r2SCAN+rVV10 gives the reaction Hf(NMe2)4 → Hf(NMe2)3* + NMe2* (dissociative adsorption) on bare hexagonal La2O3(0001) (1.20 nm² supercell) (remark: the saddle may be that of another motion) a Bader charge of the reacting La atom at the transition state of 2.07 e, a Bader charge of the reacting O atom at the transition state of -1.38 e, a Bader charge of the reacting Hf atom at the transition state of 2.42 e and a Bader charge of the reacting N atom at the transition state of -1.20 e.